DFT results

According to r2SCAN+rVV10, a-(Ti0.78Hf0.22)O2 (remark: a learned potential made the glass; this method failed its lab check; its conductivities tend to be low) has a vibrational thermal conductivity at 600 K in the Allen–Feldman model of 1.29 W/(m K).
According to r2SCAN+rVV10, a-Zn17.9In15.5W6.4O60.2 (remark: a learned potential made the glass; this method failed its lab check; its conductivities tend to be low) has a vibrational thermal conductivity at 100 K in the Allen–Feldman model of 0.410 W/(m K), a vibrational thermal conductivity at 150 K in the Allen–Feldman model of 0.526 W/(m K), a vibrational thermal conductivity at 200 K in the Allen–Feldman model of 0.604 W/(m K), a vibrational thermal conductivity at 250 K in the Allen–Feldman model of 0.657 W/(m K), a vibrational thermal conductivity at 400 K in the Allen–Feldman model of 0.739 W/(m K) and a vibrational thermal conductivity at 500 K in the Allen–Feldman model of 0.763 W/(m K).
According to r2SCAN+rVV10, a-In13.9Sn13.9Mg11.9O60.4 (remark: a learned potential made the glass; this method failed its lab check; its conductivities tend to be low) has a vibrational thermal conductivity at 600 K in the Allen–Feldman model of 0.941 W/(m K).
At the r2SCAN+rVV10 level, a-Zr11.4Hf9.3Y7.3Ti6.6O65.5 (remark: a learned potential made the glass; this method failed its lab check; its conductivities tend to be low) shows a vibrational thermal conductivity at 600 K in the Allen–Feldman model of 1.08 W/(m K).
At the r2SCAN+rVV10 level, a-Si29.7Na4.3Ca2.2O63.8 (remark: a learned potential made the glass; this method failed its lab check; its conductivities tend to be low) shows a vibrational thermal conductivity at 600 K in the Allen–Feldman model of 1.04 W/(m K).
According to r2SCAN+rVV10, a-Zr29.6Y4.4O65.9 (remark: a learned potential made the glass; this method failed its lab check; its conductivities tend to be low) has a vibrational thermal conductivity at 100 K in the Allen–Feldman model of 0.514 W/(m K), a vibrational thermal conductivity at 150 K in the Allen–Feldman model of 0.733 W/(m K), a vibrational thermal conductivity at 200 K in the Allen–Feldman model of 0.887 W/(m K), a vibrational thermal conductivity at 250 K in the Allen–Feldman model of 0.993 W/(m K), a vibrational thermal conductivity at 400 K in the Allen–Feldman model of 1.16 W/(m K) and a vibrational thermal conductivity at 500 K in the Allen–Feldman model of 1.20 W/(m K).
According to r2SCAN+rVV10, amorphous Hf56Al24Y20 oxynitride with 17% N (remark: a learned potential made the glass; this method failed its lab check; its conductivities tend to be low) has a vibrational thermal conductivity at 600 K in the Allen–Feldman model of 0.947 W/(m K).
According to r2SCAN+rVV10, a-Hf16.7Al16La1.8Si1.8O63.7 (remark: a learned potential made the glass; this method failed its lab check; its conductivities tend to be low) has a vibrational thermal conductivity at 100 K in the Allen–Feldman model of 0.358 W/(m K), a vibrational thermal conductivity at 150 K in the Allen–Feldman model of 0.523 W/(m K), a vibrational thermal conductivity at 200 K in the Allen–Feldman model of 0.654 W/(m K), a vibrational thermal conductivity at 250 K in the Allen–Feldman model of 0.754 W/(m K), a vibrational thermal conductivity at 400 K in the Allen–Feldman model of 0.924 W/(m K) and a vibrational thermal conductivity at 500 K in the Allen–Feldman model of 0.979 W/(m K).
According to r2SCAN+rVV10, a-GeTe (remark: a learned potential made the glass; this method failed its lab check; its conductivities tend to be low) has a vibrational thermal conductivity at 600 K in the Allen–Feldman model of 0.176 W/(m K).
At the r2SCAN+rVV10 level, a-Hf17.3Si11.4Zr8.1O42.3N20.9 (remark: a learned potential made the glass; this method failed its lab check; its conductivities tend to be low) shows a vibrational thermal conductivity at 600 K in the Allen–Feldman model of 0.892 W/(m K).
According to r2SCAN+rVV10, a-Zr14.3La13.9Hf10.5O42.9N18.4 (remark: a learned potential made the glass; this method failed its lab check; its conductivities tend to be low) has a vibrational thermal conductivity at 100 K in the Allen–Feldman model of 0.408 W/(m K), a vibrational thermal conductivity at 150 K in the Allen–Feldman model of 0.547 W/(m K), a vibrational thermal conductivity at 200 K in the Allen–Feldman model of 0.647 W/(m K), a vibrational thermal conductivity at 250 K in the Allen–Feldman model of 0.716 W/(m K), a vibrational thermal conductivity at 400 K in the Allen–Feldman model of 0.822 W/(m K) and a vibrational thermal conductivity at 500 K in the Allen–Feldman model of 0.853 W/(m K).
At the r2SCAN+rVV10 level, a-IGZO (Zn:In:Ga = 65:30:5) (remark: a learned potential made the glass; this method failed its lab check; its conductivities tend to be low) shows a vibrational thermal conductivity at 600 K in the Allen–Feldman model of 0.863 W/(m K).